Simulation summary

According to PBEsol, a free-standing 2D crystal of In2Se5 has a ⟨d_NN⟩ of 2.577 angstrom, a height difference Δz between the highest and lowest atoms of 3.571 angstrom, a unit-cell parameter a of 3.921 angstrom, a b lattice parameter of 15.26 angstrom and a mean separation ⟨d⟩ between selenium and its 3 closest neighbors of 2.643 angstrom.

At the PBEsol level, the (111) surface of Mg2Si in Fm-3m (14.6 Å film) shows a ⟨d_NN⟩ of 2.710 angstrom, a geometric slab thickness excluding atomic radii of 12.41 angstrom and a minimum atomic pair distance r_min of 2.668 angstrom.

At the PBE level, a (10-10) film of InSc2N3 (about 11 Å thick ({211} on the underlying cubic axes), with As for the outermost N) shows a ⟨d_NN⟩ of 2.237 angstrom, a height difference Δz between the highest and lowest atoms of 12.06 angstrom and a first-neighbor distance from a substitutional site to the film's host atoms of 2.661 angstrom.

According to PBE, the (010) surface of Ta2O5 (tantalum(V) oxide) in Pmmn (film thickness 19.7 Å) has a ⟨d_NN⟩ of 1.926 angstrom, a geometric slab thickness excluding atomic radii of 17.64 angstrom and a minimum atomic pair distance r_min of 1.885 angstrom.